DFT results

clean Mo(110), surface Mo atom (bonded to 10 Mo, and to Cl of the adsorbate; level with the adsorbate-free surface's top heavy atom; one of 5 alike) beside the adsorbed product of the step MoO2Cl* → MoO2* + Cl* (earlier: MoO2Cl2 dissociates at its bond to Cl), θ = 0.89 nm⁻² by r2SCAN on r2SCAN+rVV10 geometries (remark: the product may have lower forms) => ground-state partial charge on Mo from Bader analysis 0.13 e, QTAIM charge of Mo in the presence of the core hole, including the hole's charge -0.30 e, peak-to-peak variation of the initial-state molybdenum 3d5/2 shift among like atoms 0.11 eV